| compound | case | method | remark | core-level Br 3d5/2 binding energy (from the vacuum level of the adsorbate-free surface, calibrated to one measured line) [eV] |
|---|---|---|---|---|
| dehydrated amorphous SiO2 surface exposing strained silicon atoms and bearing 1.4 free OH groups per square nanometer | Br atom (bonded to Si of the surface; accepting an H bond from O) of reacted HfBr4 (split into Br3Hf (on O and Si) and Br (on Si)), adsorbed at a surface density of 0.69 × 10¹⁴ per cm² | HSE06 ΔSCF on r2SCAN+rVV10 geometries | its lab check passed, but had no case like this; one small patch, and a learned potential made the glass; the surface is metastable, as it has a lower form; other products may be lower | 75.91 |